{"compound": "trigonal Mn1 Nb2(0001) surface", "space_group": "P-3m1", "system": "film thickness 11.4 Å", "method": "DFT (PBE)", "remark": "doubtful", "DOS within ~0.2 eV of EF [states/eV per atom]": 1.036}
{"compound": "trigonal C1 Hf1 Mo1(11-20) surface", "space_group": "P3m1", "system": "film thickness 4.7 Å", "method": "DFT (PBE)", "DOS within ~0.2 eV of EF [states/eV per atom]": 0.610}
{"compound": "Lu2Pd2In", "space_group": "P4/mbm", "system": "(100) surface, 11.4 Å film", "method": "optB88-vdW", "DOS within ~0.2 eV of EF [states/eV per atom]": 0.568}
{"compound": "trigonal C1 Ge1 Si4(11-20) surface", "space_group": "P3m1", "system": "film thickness 7.2 Å", "method": "DFT (PBEsol)", "DOS within ~0.2 eV of EF [states/eV per atom]": 0.240}
{"compound": "orthorhombic C3 Nb1 Ta2", "space_group": "Immm", "method": "DFT-LDA", "DOS within ~0.2 eV of EF [states/eV per atom]": 0.319}
{"compound": "orthorhombic manganese arsenide(1 0 0) surface", "space_group": "Pnma", "system": "film thickness 10.8 Å", "method": "DFT (PBE)", "DOS within ~0.2 eV of EF [states/eV per atom]": 0.502, "spin polarization P close to the Fermi level [%]": -26.07, "maximum site-projected spin moment [Bohr magnetons]": 3.410}
{"compound": "B20 manganese monogermanide(0 0 1) surface", "system": "film thickness 9.5 Å", "method": "DFT (PBE)", "DOS within ~0.2 eV of EF [states/eV per atom]": 0.693, "spin polarization P close to the Fermi level [%]": -7.98, "maximum site-projected spin moment [Bohr magnetons]": 2.961}
{"compound": "fcc gold(1 1 1) surface", "system": "film thickness 11.8 Å", "method": "r2SCAN meta-GGA", "DOS within ~0.2 eV of EF [states/eV per atom]": 0.291}
{"compound": "cubic Be1 Cu1 Ir1 Li1", "space_group": "F-43m", "method": "DFT (PBEsol)", "remark": "doubtful", "DOS within ~0.2 eV of EF [states/eV per atom]": 0.222}
{"compound": "tetragonal Ge1 Si1 W1(1 0 0) surface", "space_group": "I4mm", "system": "film thickness 4.9 Å", "method": "WC", "DOS within ~0.2 eV of EF [states/eV per atom]": 0.486}
{"compound": "Ti2Pt2AlAs", "space_group": "Pmn21", "system": "(100) surface, 3.9 Å film", "method": "DFT (PBEsol)", "DOS within ~0.2 eV of EF [states/eV per atom]": 0.820}
{"compound": "tetragonal Cu1 P1 Si1 Zr1(1 0 0) surface", "space_group": "P4/nmm", "system": "film thickness 3.6 Å", "method": "r2SCAN meta-GGA", "DOS within ~0.2 eV of EF [states/eV per atom]": 0.340}
{"compound": "aluminum", "system": "slab cut parallel to the (0001) plane, with a thickness of about 12 Å", "method": "DFT (PBEsol)", "remark": "doubtful", "DOS within ~0.2 eV of EF [states/eV per atom]": 0.437}
{"compound": "lanthanum dicarbide", "system": "slab cut parallel to the (001) plane, ~13 Å thick, outermost C replaced by B", "method": "PBE+D3(BJ)", "DOS within ~0.2 eV of EF [states/eV per atom]": 0.418}
{"compound": "orthorhombic Ge1 Pd1 Pt1 Si1(1 0 0) surface", "space_group": "Pmn21", "system": "film thickness 5.4 Å", "method": "DFT (PBE)", "DOS within ~0.2 eV of EF [states/eV per atom]": 0.451}
{"compound": "6R-TaS2", "space_group": "R3m", "system": "sheet, 2 layers", "method": "DFT (PBEsol)", "DOS within ~0.2 eV of EF [states/eV per atom]": 0.605}
{"compound": "Ru", "space_group": "Fm-3m", "system": "(111) surface, 10.9 Å film", "method": "RPBE", "DOS within ~0.2 eV of EF [states/eV per atom]": 1.246}
{"compound": "orthorhombic Mn2 S3 Zn1(0 0 1) surface", "space_group": "Immm", "system": "film thickness 5.3 Å", "method": "DFT (PBEsol)", "remark": "not the ground state", "DOS within ~0.2 eV of EF [states/eV per atom]": 0.346, "spin polarization P close to the Fermi level [%]": 32.77, "maximum site-projected spin moment [Bohr magnetons]": 3.898}
{"compound": "face-centered cubic palladium(0 0 1) surface", "system": "film thickness 21.3 Å", "method": "rVV10", "DOS within ~0.2 eV of EF [states/eV per atom]": 2.146}
{"compound": "HfTiSi2", "space_group": "Pmn21", "system": "(100) surface, 5.5 Å film", "method": "vdW-DF-cx", "DOS within ~0.2 eV of EF [states/eV per atom]": 0.519}
{"compound": "hexagonal niobium diselenide", "space_group": "P63/mmc", "system": "atomically thin sheet, 1L nanosheet", "method": "DFT-LDA", "DOS within ~0.2 eV of EF [states/eV per atom]": 0.706}
{"compound": "tetragonal Ga1 In2(0 0 1) surface", "space_group": "I4/mmm", "system": "film thickness 6.3 Å", "method": "DFT (PBE)", "DOS within ~0.2 eV of EF [states/eV per atom]": 0.577}
{"compound": "cubic Fe1 Ti1(1 1 0) surface", "space_group": "Pm-3m", "system": "film thickness 16.5 Å", "method": "r2SCAN meta-GGA", "DOS within ~0.2 eV of EF [states/eV per atom]": 0.478}
{"compound": "Hf4ZrN5", "space_group": "Immm", "method": "r2SCAN meta-GGA", "DOS within ~0.2 eV of EF [states/eV per atom]": 0.279}